| Compound | Case | Theory | Remark | Result |
|---|---|---|---|---|
| V_O + N near the interface of a-HfO2 on a-InGa3Zn2O8 | 2.5 Å into the amorphous InGa3Zn2O8 from interface 1 | HSE06 hybrid DFT | one site in one model; a metastable level; the glass itself may hold the carrier; includes a wider rearrangement of the stack; its depth differs with its charge; this method missed its lab check | Et − Ev (+4/+3), a-InGa3Zn2O8 2.37 eV |
| V_O + S near the interface of a-Al2O3 on a-InGa3Zn2O8 | 0.7 Å into the amorphous Al2O3 from interface 1 | TASK | one site in one model; the glass itself may hold the carrier; includes a wider rearrangement of the stack; an unsure charge correction; its depth differs with its charge; the same calculation in HSE06 missed its lab check | Et − Ev (+3/+2), a-InGa3Zn2O8 0.19 eV |